{"formula": "CrPt3Se8", "case": "sheet", "xc": "GGA-PBE", "remark": "not the ground state", "nearest-neighbor distance averaged over all atoms [Å]": 2.522, "distance between the outermost atomic planes [Å]": 2.781, "lattice parameter along the a axis [Å]": 7.340, "average distance from Cr to its 6 nearest neighbors [Å]": 2.531, "average distance from Pt to its 6 nearest neighbors [Å]": 2.527}